Formula & Space group & Method & Result \\
\hline
YZrZn$_{2}$ & Fm-3m & r2SCAN & average DOS within approximately ±0.2 eV of the Fermi level 0.937 states/eV per atom; average Fermi velocity 2.589 10⁵ m/s \\
InAlSb$_{2}$ & Cm & MACE-MPA-0 (machine-learned potential) & cell volume per atom 26.4 Å³ per atom \\